Calculated properties

We ran r2SCAN+rVV10 on the (100) facet of ordered Mg<sub>0.5</sub>Zn<sub>0.5</sub>O [Pna2<sub>1</sub>] and found that its surface energy is 1.4 J/m2.
We ran PBEsol on the (10-1) facet of Zn<sub>3</sub>Bi<sub>4</sub>Sb<sub>2</sub> [P-1] (remark: perhaps lowered by a distortion) and found that its surface energy is 0.4 J/m2.